First-principles data

B_Si in the film at the a-Ti0.33Si0.67/Si interface (sample 3, site 3, neighbors: 2 Ti, 4 Si) was studied in r2SCAN (our DFT code, on VASP's structure), where its segregation energy from the bulk equals -0.37 eV and its shift of the electron barrier equals 0.03 eV.
C_i in the a-Co0.50Si0.50 layer of a contact to Si (site 1, coordination shell of 3 Si, sample #1) was studied in r2SCAN, where its volume added by the dopant equals 2.30 Å³, its energy left once the dopant is taken out equals 0.032 eV and its volume change left once the dopant is taken out, in size equals 0.89 Å³.
Sb in a void on the film side of the a-Ti0.50(Si,Ge)0.50/Si0.5Ge0.5 interface (sample 17, site 3, coordinated by 4 Ti, 3 Ge and 3 Si) was studied in a tunnelling model on HSE06+SOC, where its log10 of the contact resistivity in Ω cm² equals -8.81.
Within r2SCAN (VASP, free layers: 2, k points: 12, layers: 4, spin orbit: False), oxygen on a monolayer of Tc on Os(0001) is found to have a O adsorption energy at 1/4 ML of -3.90 eV and a upright O vibration at 1/4 ML of 526 cm⁻¹.
Sb_Si in the film at the a-Y0.33Si0.67/Si interface (sample 4, site 3, neighbors: 3 Y, 3 Si) was studied in HSE06+SOC, where its segregation energy from the bulk equals -1.42 eV and its shift of the electron barrier equals 0.210 eV.
Within LDA (CP2K, on a learned potential's structure, transmission mesh ang: 130), a Σ5(310) molybdenum grain boundary with oxygen occupying interstitial position 1 is found to have a specific resistance of 0.977 fΩ m².
Within the mean of r2SCAN and BEEF-vdW, oxygen on a monolayer of Tc on Ag on Tc(0001) (remark: a layer is far from its own lattice) is found to have a O adsorption energy at 1/4 ML of -3.87 eV, a change in work function at 1/4 ML of -0.16 eV and an energy of swapping the top two layers under oxygen of 0.55 eV/atom.
Within BEEF-vdW (VASP, free layers: 2, k points: 12, layers: 4), oxygen adsorbed on a single atomic layer of copper on ruthenium (0001) subjected to +3% strain is found to have a O adsorption energy at 1/4 ML of -1.78 eV, a O adsorption energy from 1/4 to 1/2 ML of -0.77 eV and a O adsorption energy from 1/2 to 1 ML of 0.56 eV.
Si hopping along Si⁰-Si³⁺-O at a Si(110)/SiO2 interface, model G (entry 7: Si-Si 2.42 Å, Si-O-Si 128°) at -3.0% strain was studied in PET-MAD (a learned potential), where its migration barrier equals 0.98 eV.
a Σ9(114) grain boundary in W with O in hole 1, in a 2-fold cell was studied in r2SCAN (our DFT code, on a learned potential's structure, mesh ang: 32), where its segregation energy per defect equals -2.53 eV and its boundary energy equals 1.72 J/m².
Within LDA (CP2K, on a learned potential's structure, grid ry: 600, mesh ang: 28, transmission mesh ang: 130), the (10-14) ruthenium grain boundary is found to have a specific resistance of 0.606 fΩ m².
oxygen on a monolayer of Ni on Cu on Co(0001) at +2% strain was studied in the mean of r2SCAN and BEEF-vdW, where its O adsorption energy at 1/4 ML equals -2.73 eV, its O adsorption energy from 1/4 to 1/2 ML equals -1.69 eV and its energy of swapping the top two layers under oxygen equals 0.28 eV/atom.
Within r2SCAN (our DFT code, on a learned potential's structure, coarse mesh), a Σ11(113) grain boundary in Rh with P in hole 1 is found to have a segregation energy per defect of -0.91 eV and a boundary energy of -0.72 J/m².
Within LDA (CP2K, on a learned potential's structure), a Σ19(331) grain boundary in Rh with N in hole 1 is found to have a specific resistance of 0.687 fΩ m².
the silicon atom jump along the Si⁰–Ge–O pathway, where germanium replaces Si³⁺, in model A of the Si(001)–SiO2 interface (entry 1, with Si–Si length 2.39 Å and Si–O–Si bond angle 118°) was studied in HSE06 (VASP, on a learned potential's structure, mesh: 2, spin orbit: False), where its migration barrier equals 0.96 eV.
Within the mean of r2SCAN and BEEF-vdW, oxygen on a +4% strained palladium (111) surface with a layer of platinum just beneath the top atomic layer is found to have a O adsorption energy at 1/4 ML of -1.45 eV, a O adsorption energy from 1/4 to 1/2 ML of -0.91 eV, a O adsorption energy from 1/2 to 1 ML of 0.13 eV, a change in work function at 1/4 ML of 0.69 eV, a upright O vibration at 1/4 ML of 415 cm⁻¹ and an energy of swapping the top two layers under oxygen of 0.078 eV/atom.